Calculated properties

Within ωB97M-V//ωB97X-D3(BJ), the gas-phase reaction NbBr5 + CH3OH → Nb(CH3O)Br4 + HBr (remark: this method missed its lab check on transition metals' reaction enthalpies) is found to have an enthalpy change from reactants to products at 298 K of -47.8 kJ mol⁻¹, a Gibbs free energy of reaction at 100 °C and 1 bar of -50.1 kJ mol⁻¹, a Gibbs free energy of reaction at 200 °C and 1 bar of -50.6 kJ mol⁻¹, a Gibbs free energy of reaction at 300 °C and 1 bar of -51.1 kJ mol⁻¹ and a Gibbs free energy of reaction at 400 °C and 1 bar of -51.7 kJ mol⁻¹.
Within ωB97M-V//ωB97X-D3(BJ), the gas-phase oxidative addition CuCl + H2 → CuH2Cl (remark: this method missed its lab check on transition metals' reaction enthalpies; a species has a lower, rearranged form; a species is a high-lying triplet, not what would really form) is found to have an enthalpy change from reactants to products at 298 K of 266.5 kJ mol⁻¹, a Gibbs free energy of reaction at 100 °C and 1 bar of 295.8 kJ mol⁻¹, a Gibbs free energy of reaction at 200 °C and 1 bar of 304.1 kJ mol⁻¹, a Gibbs free energy of reaction at 300 °C and 1 bar of 312.5 kJ mol⁻¹ and a Gibbs free energy of reaction at 400 °C and 1 bar of 320.9 kJ mol⁻¹.
the gas-phase reaction Al(OMe)3 → AlH(OMe)2 + HCHO was studied in CCSD(T)//PBE0-D3(BJ) (remark: not checked against measurements), where its reaction enthalpy change, ΔH_rxn (298 K) equals 208.5 kJ mol⁻¹.
the gas-phase reaction NbI5 + NH3 → NbI4(NH2) + HI was studied in r²SCAN-D4//PBE0-D3(BJ) (remark: not checked against measurements), where its reaction enthalpy change, ΔH_rxn (298 K) equals 29.5 kJ mol⁻¹.
Within CCSD(T)//PBE0-D3(BJ), the gas-phase reaction Si(NHiPr)(NMe2)3 → Si(NH2)(NMe2)3 + propene (remark: not checked against measurements) is found to have a reaction enthalpy change, ΔH_rxn (298 K) of 68.8 kJ mol⁻¹.
the gas-phase reaction Al(CH3CH(CH2)CH3)Cl2 → Al(CH3)Cl2 + CH3CHCH2 was studied in rev-vdW-DF2//PBE0-D3(BJ) (remark: not checked against measurements), where its molar enthalpy of reaction at 298 K equals 75.0 kJ mol⁻¹.
the gas-phase reaction Zn(acac)2 + H2O → Zn(OH)(acac) + Hacac (acac: acetylacetonato) was studied in PBE0-D3(BJ) (remark: not checked against measurements), where its reaction enthalpy change, ΔH_rxn (298 K) equals 90.5 kJ mol⁻¹ and its molar reaction entropy Δ_rS_m at 298 K and 1 bar equals 59 J/(mol K).
the gas-phase protolysis MoOCl4 + HN(CH3)2 → MoO(N(CH3)2)Cl3 + HCl was studied in PBE0-D3(BJ)//ωB97X-D3(BJ) (remark: the same calculation in ωB97M-V missed its lab check on transition metals' reaction enthalpies), where its enthalpy change from reactants to products at 298 K equals -41.9 kJ mol⁻¹.
the gas-phase reaction Al(iPr-amd)(C2H5)2 → Al(iPr-amd) + CH3CH2CH2CH3 (iPr-amd: N,N'-diisopropylacetamidinate) was studied in ωB97M-V//PBE0-D3(BJ) (remark: not checked against measurements), where its molar enthalpy of reaction at 298 K equals 157.4 kJ mol⁻¹.
Within PBE0-D3(BJ), the gas-phase reaction SiCl3(O2CH) → SiHCl3 + CO2 (remark: not checked against measurements) is found to have a reaction enthalpy change, ΔH_rxn (298 K) of 57.4 kJ mol⁻¹ and a molar reaction entropy Δ_rS_m at 298 K and 1 bar of 139 J/(mol K).
the gas-phase ligand exchange AlF3 + BCl3 → AlClF2 + BCl2F was studied in PBE0-D3(BJ)//ωB97X-D3(BJ) (remark: not checked against measurements), where its enthalpy change from reactants to products at 298 K equals -37.2 kJ mol⁻¹.
the gas-phase reaction TiF4 + HI → TiF3I + HF was studied in PBE0-D3(BJ)//ωB97X-D3(BJ) (remark: the same calculation in ωB97M-V missed its lab check on transition metals' reaction enthalpies), where its enthalpy change from reactants to products at 298 K equals 36.4 kJ mol⁻¹.
Within optB88-vdW//PBE0-D3(BJ), the gas-phase reaction Ta(N(CH3)2)5 → Ta(CH3NCH2)(N(CH3)2)3 + HN(CH3)2 (remark: not checked against measurements) is found to have a molar enthalpy of reaction at 298 K of 107.6 kJ mol⁻¹.
Within CCSD(T)//PBE0-D3(BJ), the gas-phase reaction Ge(OiPr)2 → Ge(OH)(OiPr) + propene (remark: not checked against measurements) is found to have a reaction enthalpy change, ΔH_rxn (298 K) of 58.8 kJ mol⁻¹.
Within r²SCAN+rVV10//PBE0-D3(BJ), the gas-phase reaction SiCl3OCH(CH2N(CH3)2)(CH3) → SiCl3OC(CH2)(CH3) + HN(CH3)2 (remark: not checked against measurements) is found to have a molar enthalpy of reaction at 298 K of 81.4 kJ mol⁻¹.
the gas-phase reaction SiCl3OC(CH3)(CHC(CH3)(O)) → CH3C(O)CHCCH2 + SiCl3OH was studied in ωB97M-V//PBE0-D3(BJ) (remark: not checked against measurements), where its molar enthalpy of reaction at 298 K equals 128.2 kJ mol⁻¹.